Simulation summary

tetragonal rutile SnO2, substitutional F impurity at the O site paired with a substitutional Ga impurity at the Sn site, charge +1, spin 1/2, about Cs symmetry, nucleus: Sn with 6 O at 2.05 to 2.10 Å, 4.71 Å from the atom with the most spin, mean of 2 alike
functional: HSE06
remark: the isotropic part lacks core polarization
isotropic component of the tin-119 hyperfine tensor: 19.9 MHz
axial component b of the tin-119 hyperfine tensor (A∥ = A_iso + 2b): -1.25 MHz